Calculated properties

formula & system & theory & remark & result \\
\hline
a single Mo adatom on Ru(0001) with a quarter monolayer of C & - & r²SCAN+rVV10 & this method missed its lab check on metal adatoms; the added element's arrangement is assumed & adsorption energy from the free atom (negative if bound) -4.654 eV \\
a-In-Zn-O (cation ratio In:Zn = 1:2) & random atom, defect-free & r²SCAN ΔSCF & not checked against measurements; a learned potential made the glass & core-level Zn 2p binding-energy shift (relative to its element's mean in the defect-free film, lowest of 4 sites) -0.12 eV; core-level Zn 2p binding-energy shift (relative to its element's mean in the defect-free film, highest of 4 sites) 0.66 eV; scatter (1σ) of the core-level Zn 2p binding-energy shift (over 4 sites) 0.34 eV \\
gas-phase reaction Hf(CH3)2Cp2 + cyclo[NHSiH2NHSiH2] → Hf(NHSiH2NHSiH2CH3)(CH3)Cp2 & second reactant: a molecular model of a silazane ring of two Si; surface modeled: silicon nitride & ωB97M-V//ωB97X-D3(BJ) & not checked against measurements; a structure keeps a stray imaginary mode & reaction enthalpy at 298 K -154.6 kJ/mol; Gibbs energy of reaction at 100 °C and 1 bar -88.2 kJ/mol; Gibbs energy of reaction at 200 °C and 1 bar -69.3 kJ/mol; Gibbs energy of reaction at 300 °C and 1 bar -50.4 kJ/mol; Gibbs energy of reaction at 400 °C and 1 bar -31.4 kJ/mol \\
gas-phase reaction HfCpCl3 + cyclo[NHSiH2NHSiH2] → Hf(NHSiH2NHSiH2Cl)CpCl2 & second reactant: a molecular model of a silazane ring of two Si; surface modeled: silicon nitride & ωB97M-V//ωB97X-D3(BJ) & not checked against measurements; the new group bends back onto the metal, which a surface may not allow; a structure keeps a stray imaginary mode & reaction enthalpy at 298 K -83.1 kJ/mol; Gibbs energy of reaction at 100 °C and 1 bar -12.1 kJ/mol; Gibbs energy of reaction at 200 °C and 1 bar 7.6 kJ/mol; Gibbs energy of reaction at 300 °C and 1 bar 27.3 kJ/mol; Gibbs energy of reaction at 400 °C and 1 bar 46.9 kJ/mol \\
amorphous HfO$_{2}$ MIM capacitor with Ru(0001) electrodes & Hf atom (bonded to 5 O at 2.03 to 2.15 Å and 3 Ru at 3.05 to 3.57 Å; 2.8 Å into the amorphous HfO2 from the electrode's outer plane) in a stack & PBEsol ΔSCF on r²SCAN geometries & atoms' shifts narrowly missed their lab check; one small model of the interface; the stack has a lower, rebuilt form; a final state screened by an electron from the metal, up to 1 eV under the poorly screened one; the shift's zero is unsure by a few tenths of an eV; the frozen core made Hf's shifts 21% too large in test molecules & core-level Hf 4f binding-energy shift (relative to the mean line 3 to 5.5 Å from the metal in the amorphous HfO2) -0.25 eV; initial-state part of the Hf 4f shift (relative to the mean line 3 to 5.5 Å from the metal in the amorphous HfO2) 0.19 eV; final-state (screening) part of the Hf 4f shift (relative to the mean line 3 to 5.5 Å from the metal in the amorphous HfO2) -0.44 eV \\
gas-phase reaction Y(OMe)3 + H2O → Y(OH)(OMe)2 + MeOH & - & CCSD(T)//PBE0-D3(BJ) & not checked against measurements; the saddle lies below the separated products; the reactants first form a complex; the barrier from the reactants' complex may be much higher & activation enthalpy at 298 K (one step, from separated reactants) -77.4 kJ/mol \\
the gas-phase dissociative ionization e⁻ + SO → S + O⁺ + 2 e⁻ & - & B2GP-PLYP-D3(BJ)//ωB97X-D3(BJ) & not checked against measurements & thermochemical threshold energy at 0 K 18.93 eV \\
La-doped wurtzite GaN with La on 16.7% of cation sites & (0001) film at +2% biaxial strain, one quasi-random Ga40La8N48 cell, single domain & DFT (LDA) & the same calculation in r2SCAN+rVV10 missed its lab check & piezoelectric constant d33,f of a clamped film (along its normal) 4.77 pm/V \\
the reaction Hf(N(CH3)2)(NH3)* → Hf(N(CH3)2)(NH2)* + H* on Hf/N-terminated HfN(100) & - & harmonic transition-state theory on optB88-vdW//rev-vdW-DF2 & the same calculation in rev-vdW-DF2 missed its lab check on barriers; the program warned about an electronic state; the barrier may be too low, as DFT didn't follow the whole path & log10 of the forward rate constant in s⁻¹ (200 °C) 11.2; log10 of the forward rate constant in s⁻¹ (300 °C) 11.4; log10 of the forward rate constant in s⁻¹ (400 °C) 11.5; log10 of the backward rate constant in s⁻¹ (300 °C, per site at unit coverages) -5.0 \\
clean TiN(100) surface & reaction RuCp2 → C10H9Ru* + H* (by C-H scission, on the surface's metal atoms; RuCp2 = bis(cyclopentadienyl)ruthenium) at a full inhibitor layer of acetic acid (bound by AcOH → C2H3O2* + ½ H2; 5.6 per nm²), less one molecule per cell,, 1.78 nm² cell, gas at 10 Pa & transition-state theory on rev-vdW-DF2//r²SCAN+rVV10 & not checked against measurements; assumes that the H is carried off; from a constrained structure, not a true saddle; other bonds change too; with estimated vibrations & log10 of the net rate per site in s⁻¹, ignoring competing reactions (150 °C) -7.6; log10 of the net rate per site in s⁻¹, ignoring competing reactions (250 °C) -5.9; log10 of the net rate per site in s⁻¹, ignoring competing reactions (350 °C) -4.7 \\
a-SiO$_{2}$ with an OH site density of 4.1 sites/nm² & reaction OH* + AcOH → OAc* + H2O (AcOH = acetic acid), 1.45 nm² cell & ωB97M-V//r²SCAN+rVV10 & r2SCAN+rVV10 missed its lab check on barriers; one patch of a glass that a learned potential made; the slab has a lower form & activation barrier (from the adsorbed state) 1.15 eV; transition-state energy (relative to the separated reactants) 0.09 eV \\
an O vacancy near the interface of amorphous Al2O3 on amorphous InGa3Zn2O8 & 3.1 Å into the amorphous Al2O3 from interface 2, at a site bonded to 3 Al & hybrid DFT (HSE06) & one site in one model & net spin moment (charge state +1) 1 μB; shortest distance across the vacancy, Al-Al (charge state +1) 2.87 Å; largest Hirshfeld spin of one atom, on Al (charge state +1) 0.34 μB \\
P in place of one Ir atom 4.4 Å below the Al/Ir-terminated IrAl(110) surface & - & BEEF-vdW on rescaled rev-vdW-DF2 geometries & the same calculation in rev-vdW-DF2 missed its lab check on pure metals & substitution energy (P taken from gaseous PH3 minus 3/2 H2, Ir returned to solid Ir) 3.13 eV \\
gaseous CH2FCF3 & name: 1,1,1,2-tetrafluoroethane & r²SCAN-D4//ωB97X-D3(BJ) & - & adiabatic ionization energy 11.56 eV \\
single Nb atom on suspended graphene with a one-ring pore (six C atoms removed) and N substituted at its 6 rim sites & - & r²SCAN+rVV10 & not checked against measurements; the atom falls into the opening, which then holds it; leaving the opening costs more & barrier to pass through the sheet from where it lands 0.00 eV \\
O-substituted CoSi$_{2}$(111) (Si-terminated, one Si → O, site depth 1.5 Å) & - & RPBE on rescaled rev-vdW-DF2 geometries & the same calculation in rev-vdW-DF2 missed its lab check on pure metals; the thin clean slab is slightly more stable with its upper planes slid; metastable, as the impurity lies over 1 eV lower away from the site; reference state: in this small cell a structure with slid planes lies lower & segregation energy (from the like site 6.1 Å deep, negative if this site is favored) 0.94 eV \\